Computed values

addition reaction CrO₂Cl₂ + H₂O → CrO(OH)₂Cl₂ in the gas phase by ωB97M-V//ωB97X-D3(BJ) (remark: not checked against measurements) -> enthalpy change of the reaction at 298 K 90.5 kJ mol⁻¹, reaction Gibbs energy Δ_rG at 100 °C and 1 bar 146.7 kJ mol⁻¹, reaction Gibbs energy Δ_rG at 200 °C and 1 bar 161.8 kJ mol⁻¹, reaction Gibbs energy Δ_rG at 300 °C and 1 bar 176.7 kJ mol⁻¹, reaction Gibbs energy Δ_rG at 400 °C and 1 bar 191.4 kJ mol⁻¹
the gas-phase reaction CH3C(CH3)NH → CH3C(CH3)N + H by r²SCAN-D4//PBE0-D3(BJ) (remark: not checked against measurements) -> reaction enthalpy Δ_rH at T = 298 K 359.1 kJ mol⁻¹
the gas-phase reaction Te(OMe)2 → TeH(OMe) + HCHO by PBE0-D3(BJ) (remark: not checked against measurements) -> reaction enthalpy ΔH_r at T = 298 K 75.2 kJ mol⁻¹, entropy of reaction, ΔS_rxn (T = 298 K, P = 1 bar) 161 J/(mol K)
gas-phase reaction MoO2Br2 + SiF(OH)(OSiH3)2 → MoO(OSiF(OSiH3)2)(OH)Br2, second reactant: a molecular model of a silanol beside a fluoride; surface modeled: silica by ωB97M-V//ωB97X-D3(BJ) (remark: not checked against measurements) -> enthalpy change of the reaction at 298 K -21.5 kJ mol⁻¹, reaction Gibbs energy Δ_rG at 100 °C and 1 bar 61.4 kJ mol⁻¹, reaction Gibbs energy Δ_rG at 200 °C and 1 bar 83.4 kJ mol⁻¹, reaction Gibbs energy Δ_rG at 300 °C and 1 bar 105.2 kJ mol⁻¹, reaction Gibbs energy Δ_rG at 400 °C and 1 bar 126.7 kJ mol⁻¹